DFT results

Crystal	Symmetry	Functional	Volume [Å³/atom]
La2ZrFe9	R-3m	r²SCAN	15.9
RhLaSi<sub>3</sub>	I4mm, no. 107	r²SCAN	18.0
U<sub>2</sub>AgNa<sub>2</sub>Se<sub>6</sub>	C2/m, no. 12	r²SCAN+rVV10	26.8
Sc2Hf3Si4	P21/c	r²SCAN	18.3
Au2AgAl	Imm2	r²SCAN	16.7
MnCu<sub>2</sub>S<sub>3</sub>	Fdd2, no. 43	r²SCAN	18.2
AgPt<sub>3</sub>Ba<sub>2</sub>Si<sub>4</sub>	P-4m2, no. 115	r²SCAN	20.0
USm<sub>2</sub>S<sub>5</sub>	Pnma, no. 62	r²SCAN	22.3
Ir<sub>3</sub>Rh<sub>3</sub>V<sub>2</sub>	Amm2, no. 38	r²SCAN	13.6
RuTlCs<sub>2</sub>Cl<sub>6</sub>	Fm-3m, no. 225	r²SCAN+rVV10	30.1
ScPt2Zn2	P21/m	r²SCAN	15.5
Cu<sub>2</sub>PtCa<sub>2</sub>	Immm, no. 71	r²SCAN	19.8